| Compound | Space group | Case | Method | Remark | E_surf [J m-2] |
|---|---|---|---|---|---|
| U3Si (triuranium silicide) | I4/mcm | (101)-oriented surface, 7.3 Å slab | PBEsol+SOC | doubtful: it includes the strain energy of another functional's geometry | 2.04 |
| La2RuAlO6 | R-3 | (11-20) surface, 5.5 Å film | GGA-PBEsol | - | 1.21 |
| Ti6Ta2Mo | P-3 | (0001)-oriented surface, 5.6 Å slab | PET-OMat-S (machine-learned potential) | - | 2.03 |
| SrCuO6I | P312 | (11-20) surface, 7.7 Å film | r²SCAN | - | 1.20 |
| NbWMo | C2/m | (100)-oriented surface, 7.8 Å slab | r²SCAN | - | 3.32 |
| Ta5W4Cu | P4/mmm | (110)-oriented surface, 9.1 Å slab | GGA-PBEsol | - | 2.96 |
| Ba4PbAt4 | C2/m | (110)-oriented surface, 9.6 Å slab | HSE | - | 0.33 |
| VPtGa | I4mm | (100) surface, 9.7 Å film | r2SCAN+SOC | - | 2.07 |
| YRh2B2C | I4/mmm | (100) surface, 9.4 Å film | HSE | doubtful: it includes the strain energy of another functional's geometry | 1.98 |
| Ag2GeSTe2 | Cmc2_1 | (010)-oriented surface, 7.3 Å slab | HSE | - | 0.12 |
| TiTaIn2 | P4/mmm | (110) surface, 8.3 Å film | r²SCAN | - | 1.37 |
| MgCoZn12 | C2/m | (100)-oriented surface, 10.4 Å slab | SevenNet-l3i5 (machine-learned potential) | - | 0.74 |
| Tl2ZrF6 | P-3m1 | (10-10)-oriented surface, 10.5 Å slab | GGA-PBEsol | - | 0.11 |
| scheelite-type LiBiF4 | - | (101)-oriented surface, 4.8 Å slab | SCAN+rVV10 | doubtful: it includes the strain energy of another functional's geometry | 0.66 |
| La2RhPdGe4 | Amm2 | (110)-oriented surface, 7.7 Å slab | optB88-vdW | doubtful: it includes the strain energy of another functional's geometry | 1.23 |
| SrAuP | P63/mmc | (11-20) surface, 6.5 Å film | GGA-PBEsol | - | 0.96 |
| Y2ZrP3 | I4/mmm | (100)-oriented surface, 7.7 Å slab | HSE | doubtful: it includes the strain energy of another functional's geometry | 1.52 |
| In2Al3P2As3 | Imm2 | (100) surface, 6.1 Å film | SevenNet-0 (machine-learned potential) | - | 0.57 |
| RbCaCO3F | P-6m2 | (11-20)-oriented surface, 5.1 Å slab | GAM | doubtful: it includes the strain energy of another functional's geometry | 0.41 |
| Cs2RbMnO4 | Imm2 | (100)-oriented surface, 15.7 Å slab | GGA-PBEsol | - | 0.31 |
| CrSi2-type tantalum digermanide | - | (11-20)-oriented surface, 4.1 Å slab | r²SCAN | - | 1.43 |
| Ta3Mo | P4/nmm | (101)-oriented surface, 9.4 Å slab | HSE12s | doubtful: it includes the strain energy of another functional's geometry | 3.07 |
| Sr2CdO3 | P-3m1 | (10-10)-oriented surface, 12.3 Å slab | MS-B86bl | doubtful: it includes the strain energy of another functional's geometry | 1.13 |
| cristobalite-type germania | P4_12_12 | (100)-oriented surface, 7.5 Å slab | HSE | - | 0.42 |